First-principles data

DFT (r2SCAN) run on GdMg2Rh (001) surface [Cmcm] finished: work function = 3.26 eV
DFT (r2SCAN) run on Pt3Si [Pnma], (110) surface finished: work function = 5.36 eV
DFT (r2SCAN) run on W2MnB2 (201) surface [P4/mbm] finished: work function = 4.75 eV
DFT (r2SCAN) run on Li4Ag4In [I4/mmm], (211) surface finished: work function = 3.61 eV
DFT (r2SCAN) run on Hf4Al3 (20-21) surface [P6/mmm] finished: work function = 3.68 eV
DFT (r2SCAN) run on MgSc6S8 [P-1], (11-1) surface finished: work function = 3.35 eV
DFT (r2SCAN) run on Ti6HgBi (211) surface [Pm-3] finished: work function = 3.69 eV
DFT-PBEsol run on Hf6CN2 [P-31m], (2-1-12) surface finished: work function = 3.28 eV
r2SCAN+rVV10 run on Pb (100) surface [Fm-3m] finished: work function = 3.95 eV [experiment: work function 4.01 eV ((100) face)]
DFT (r2SCAN) run on Ti6Mn5Al [Immm], (100) surface finished: work function = 4.19 eV
DFT (r2SCAN) run on PtCuSn2 [P-3m1], (11-20) surface finished: work function = 4.59 eV
DFT (r2SCAN) run on TaMoB (112) surface [P4/mbm] finished: work function = 3.61 eV
DFT (r2SCAN) run on Li3AgZn (10-1) surface [P21/m] finished: work function = 2.79 eV
r2SCAN+rVV10 run on WB4 [P63/mmc], (20-21) surface finished: work function = 5.32 eV
DFT (r2SCAN) run on NiAs-type ScTe (10-12) surface [P63/mmc] finished: work function = 3.15 eV
DFT (r2SCAN) run on Sc3BC3 (110) surface [P4/mmm] finished: work function = 3.76 eV
DFT (r2SCAN) run on MgCu2-type ScNi2 (210) surface, treated as non-magnetic finished: work function = 3.83 eV
DFT-PBEsol run on Nb6RhAu (110) surface [Pm-3] finished: work function = 4.06 eV
r2SCAN+rVV10 run on CuTeSe (302) surface [P213] finished: work function = 5.02 eV
DFT (r2SCAN) run on Fe3Ni4 (103) surface [I4/mmm] finished: work function = 4.51 eV
DFT-PBEsol run on Zr2N (101) surface [P42/mnm] finished: work function = 3.10 eV
DFT (r2SCAN) run on AuRuTe4 (111) surface [P2/m] finished: work function = 4.98 eV
DFT (r2SCAN) run on WAl [P4/nmm], (001) surface finished: work function = 3.66 eV
r2SCAN+D4 run on Hf2AsTe2 (0001) surface [R-3m] finished: work function = 4.83 eV